We ran DFT-PBEsol on Zr on the Ta site (site 2 of 2) in Ta4VMoC4 (tantalum vanadium molybdenum carbide) [P-1] (1 in 12) and found that its substitution energy is -0.12 eV.
We ran PET-OMAD-S (machine-learned potential) on MgLaSc2Pd4 [R-3m] and found that its bulk modulus is 83 GPa.